DFT results

V5Co in Cmmm by HISS -> DOS within ~0.4 eV of E_F 0.598 states/eV per atom
RhTiAs in P31m, trigonal by r²SCAN-L -> DOS within ~0.4 eV of E_F 0.729 states/eV per atom
AlGaCu₄TiSc in P4/mmm, tetragonal, Ni_Cu, substituted fraction x = 1/16 by r2SCAN meta-GGA -> DOS within ~0.4 eV of E_F 0.318 states/eV per atom
NiPtAl2O8 in Pmmm by BEEF-vdW -> DOS within ~0.4 eV of E_F 0.587 states/eV per atom
MoW₂NbS₈ in P1, triclinic, Bi_W (site 1 of 2), substituted fraction x = 1/6 by HSE06+D3(BJ) -> DOS within ~0.4 eV of E_F 0.160 states/eV per atom
Zn₄AuRh₃ in Pmmm, orthorhombic by WC -> DOS within ~0.4 eV of E_F 0.367 states/eV per atom
AgTeF₆ in Fm3̄m, cubic by HISS -> DOS within ~0.4 eV of E_F 0.170 states/eV per atom
CoRuMoTi₃ in P4mm, tetragonal by rMS-RPBEl -> DOS within ~0.4 eV of E_F 0.756 states/eV per atom
Zr₁₁Y in P6/mmm, hexagonal, Hf_Y, substituted fraction x = 1/4 by DFT (PBEsol) -> DOS within ~0.4 eV of E_F 1.257 states/eV per atom
In₃MgSr in I4̄m2, tetragonal by SCAN+rVV10 -> DOS within ~0.4 eV of E_F 0.259 states/eV per atom
Al₃RhRu₂ in P4/mmm, tetragonal, Mn_Rh, substituted fraction x = 1/4 by AM05 -> DOS within ~0.4 eV of E_F 0.575 states/eV per atom, spin polarization around the Fermi energy -9.05 %, cell spin magnetic moment 3.442 Bohr magnetons, highest spin magnetic moment among all atomic sites 3.021 Bohr magnetons
AlIrRuMo₅ in Pmm2, orthorhombic by DFT (PBEsol) -> DOS within ~0.4 eV of E_F 0.620 states/eV per atom
Bi₂ScCa in R3̄m, rhombohedral, Sb_Bi, substituted fraction x = 1/14 by TM -> DOS within ~0.4 eV of E_F 0.587 states/eV per atom
Ag₂Pd₅Te in I4mm, tetragonal, Br_Te, substituted fraction x = 1/4 by DFT (PBEsol) -> DOS within ~0.4 eV of E_F 0.525 states/eV per atom
Au₁₂Pd₃Mg in P4/mmm, tetragonal, Nᵢ⁰, 32-atom simulation cell by vdW-DF3-opt2 -> DOS within ~0.4 eV of E_F 0.329 states/eV per atom
BiNi₂ZrSc₄ in Fmmm, orthorhombic, Sn_Bi, substituted fraction x = 1/4 by r2SCAN meta-GGA -> DOS within ~0.4 eV of E_F 0.963 states/eV per atom
SnW₃S₄Se₄ in Pm, monoclinic, P_S (site 1 of 4), substituted fraction x = 1/8 by HSE06+D3(BJ) -> DOS within ~0.4 eV of E_F 0.227 states/eV per atom
RuV₂ in I4/mmm, tetragonal, Bᵢ⁰, 27-atom simulation cell by mBEEF -> DOS within ~0.4 eV of E_F 0.802 states/eV per atom
Hf2ZrTiTe8, neutral Hf vacancy in a sheet, 36-atom cell by r2SCAN meta-GGA -> DOS within ~0.4 eV of E_F 0.348 states/eV per atom
WTaS₄ in Pmmn, orthorhombic by HISS -> DOS within ~0.4 eV of E_F 0.261 states/eV per atom
antiperovskite ZnFe₃C, Au_Zn, substituted fraction x = 1/8 by HSE06 hybrid DFT (remark: doubtful: the cells may differ in a second way, such as a distortion that only some of them made, so their differences needn't come from the stated change) -> DOS within ~0.4 eV of E_F 0.260 states/eV per atom, spin polarization around the Fermi energy -50.58 %, cell spin magnetic moment 66.49 Bohr magnetons, highest spin magnetic moment among all atomic sites 3.050 Bohr magnetons
Co₃Mn₂Si in Cmmm, orthorhombic, Ge_Si, substituted fraction x = 1/6 by DFT (PBEsol) -> DOS within ~0.4 eV of E_F 0.574 states/eV per atom, spin polarization around the Fermi energy 71.72 %, cell spin magnetic moment 54.01 Bohr magnetons, highest spin magnetic moment among all atomic sites 3.003 Bohr magnetons
Co₃SrB₂ in P6/mmm, hexagonal by SG4 -> DOS within ~0.4 eV of E_F 0.532 states/eV per atom
Ag2HgSnSe2Te2 in Fmm2 by r²SCAN+SOC -> DOS within ~0.4 eV of E_F 0.105 states/eV per atom